cubic TiTaMnRu intermetallic (No. 216)
functional: r²SCAN
heat of formation: -0.4 eV/atom